First-principles data

Ga7P2As3Sb2 (Cm), at 1 GPa | PBEsol | optical transition energy (median): 3.598 eV
Pt2GaSi (P2_1/m) | r2SCAN | enthalpy of formation: -0.76 eV/atom
YbCo2Ga2 (I4/mmm), -1% biaxial strain in the (001) plane | HSE06 | average DOS within approximately ±0.2 eV of the Fermi level: 0.541 states/eV per atom
PbMg2O3 (Immm) | HSE06 | enthalpy of formation: -2.07 eV/atom
TiNi3 (P2_1/m) | PBEsol | average DOS within approximately ±0.4 eV of the Fermi level: 0.889 states/eV per atom | energy difference ΔE with respect to the I4/mmm phase: -0.62 meV per atom
Ca2TaO4 (I4/mmm) | SCAN+rVV10 | average DOS within approximately ±0.2 eV of the Fermi level: 0.340 states/eV per atom
PbCu3InS4 (Ama2) | rSCAN | calculated Eg^dir: 1.056 eV
Pd3SeS3Te2 (P3m1), on the lattice of Pt3SeS3Te2 | r²SCAN+D3(BJ) | average DOS within approximately ±0.2 eV of the Fermi level: 0.409 states/eV per atom